Simulation summary

Calculations on the recoil ejection of O from the surface of rearranged form of fluorinated β-Ga2O3(010), with terminal F and bridging F (kick along the outward normal to the O atom, which has 3 O-Ga bonds to the surface and lies 1.75 Å below the highest atom, 1.37 nm² cell at 0 K, one trajectory after a recoil of 9.664 eV) with r2SCAN molecular dynamics yield a force on oxygen directed back towards the surface at 5.08 fs of 3.34 eV/Å, a force on oxygen directed back towards the surface at 10.68 fs of 5.36 eV/Å, a force on oxygen directed back towards the surface at 16.34 fs of 5.75 eV/Å, a force on oxygen directed back towards the surface at 25.75 fs of 1.95 eV/Å, a force on oxygen directed back towards the surface at 38.05 fs of 1.25 eV/Å and a force on oxygen directed back towards the surface at 53.85 fs of 0.58 eV/Å.

Calculations on the reaction CH3CH2OH* → CH3CHOH* + H* on Rh(111) precovered with 2.5 Me-amd per nm² (1.57 nm² cell, Me-amd: N,N'-dimethylacetamidinate) with RPBE//rev-vdW-DF2 yield a reverse activation barrier from the separately adsorbed products of 0.64 eV.

With r2SCAN+rVV10, we obtain for layered hexagonal phase of AlN containing calcium at 16.7% and zirconium at 16.7% of the cation sites, constrained to stay flat (on a wurtzite-phase (0001) template at +1% epitaxial strain, single quasirandom Al32Ca8Zr8N48 supercell) (remark: not checked against measurements) a lattice parameter a of 3.339 Å and a lattice constant c of 4.618 Å.

With harmonic transition-state theory on optB88-vdW//rev-vdW-DF2, we obtain for the reaction Al(iPr-amd)(CH3)2* → Al(CH3)2* + iPr-amd* on Al/Cu-terminated θ-CuAl2(101) (iPr-amd: N,N'-diisopropylacetamidinate) (remark: the same calculation in rev-vdW-DF2 missed its lab check on barriers) a log10 of the rate constant of the forward reaction in s⁻¹ at 200 °C of 10.8, a log10 of the rate constant of the forward reaction in s⁻¹ at 300 °C of 11.1, a log10 of the rate constant of the forward reaction in s⁻¹ at 400 °C of 11.4, a log10 kb (s⁻¹ per site, unit coverages) at 300 °C of 8.5 and a log10 γ at 300 °C, γ = reaction probability per gas-surface collision of -0.1.